First-principles data

r²SCAN on HSE06 geometries predicts that a Co_Ti center in anatase (TiO₂) (charge -2, spin 3/2, about C2 symmetry) has a total net spin on cobalt atoms of 2.67 electrons, a total net spin on oxygen atoms of 0.27 electrons and a total net spin on titanium atoms of 0.06 electrons.
r²SCAN with HSE06 band edges predicts that an Auᵢ center in alpha-AlF₃ (remark: a lower state may be missing; spin-orbit coupling matters here, and is left out; less sure for a partly filled d or f shell; a charge may not be stable; the host's gap may be too narrow) has a transition level ε(0/+) measured from the VBM of 7.17 eV and a donor ionization energy (0/+) of 3.34 eV.
PBEsol ΔSCF on r²SCAN+rVV10 geometries gives a surface N atom (bonded to H and 2 Si; 0.3 Å below the adsorbate-free surface's top heavy atom) beside reacted dicobalt hexacarbonyl tert-butylacetylene (split into C12H9Co2O6 (on N and Si) and H (on N)) on bare (0001)-oriented β-Si₃N₄ surface (coverage 0.67 per nm²) (remark: its lab check passed, but had no case like this; the surface is metastable, as it has a lower form; other products may be lower) a N 1s BE (vs. E_vac of the adsorbate-free surface, one-point calibration to experiment) of 404.25 eV and a N 1s chemical shift referenced to the substrate's own N 1s line of 1.44 eV.
r²SCAN on r²SCAN+rVV10 geometries gives one H2O molecule in amorphous TiSi2O6 (at one cell's lowest site, centred 2.09 Å from the nearest atom of the undisturbed glass, closest contact H to O 1.61 Å) (remark: not checked against measurements; a learned potential made the glass; bonds of the glass change) an incorporation energy relative to the isolated gas species (negative if bound) of -1.41 eV.
harmonic transition-state theory on r²SCAN+rVV10//rev-vdW-DF2 gives the reaction CF3CHO* → CF3CO* + H* on Ir(111) precovered with 2.9 I per nm² (1.03 nm² cell) (remark: the same calculation in rev-vdW-DF2 missed its lab check on clean surfaces' barriers; only an estimate, as no saddle converged) a log10 of the forward rate constant in s⁻¹ at 200 °C of 13.0, a log10 of the forward rate constant in s⁻¹ at 300 °C of 13.1, a log10 of the forward rate constant in s⁻¹ at 400 °C of 13.1 and a log10 of the reverse reaction rate per site in s⁻¹ at unit coverages and 300 °C of 6.9.
PBEsol ΔSCF on HSE06 geometries predicts that a Zn atom (bonded to 4 O at 2.00 to 2.05 Å; bonded to the added O; 5.9 Å into the amorphous InGa3Zn2O8 from the interface) at interstitial O (charge -2; 6.5 Å into the amorphous InGa3Zn2O8 from the interface) in a stack of a-Al₂O₃-coated a-InGa₃Zn₂O₈ (remark: atoms' shifts narrowly missed their lab check; one small model of the interface; includes a wider rearrangement of the stack; atoms move off their sites) has a ΔBE(Zn 2p) vs. the interior mean of defect-free amorphous InGa₃Zn₂O₈ of -0.04 eV, an initial-state (IS) core-level shift ΔEIS of Zn 2p, with the mean binding energy inside the defect-free amorphous InGa₃Zn₂O₈ taken as zero of -0.17 eV and a core-hole relaxation contribution to the Zn 2p chemical shift vs. the defect-free a-InGa₃Zn₂O₈ interior average of 0.13 eV.
TASK predicts that O_i close to the Si(001)–HfSiO₄ boundary (0.8 Å into the Si from interface 2, the lower (001) face of Si against HfSiO4, bonded to 2 Si at charge 0, bonded to 1 Hf + 1 Si at charge -2) (remark: one site in one model; includes a wider rearrangement of the stack; the defect moves or rebonds away from this site; its depth differs with its charge; the same calculation in HSE06 missed its lab check) has a trap energy ET − EV for the 0/-2 transition, referenced to the Si valence band of 0.95 eV.
DD-RSH-CAM predicts that a Nb_Al center in AlSb (remark: a further charge may be stable; a charge may not be stable) has a highest stable charge state of 1 e.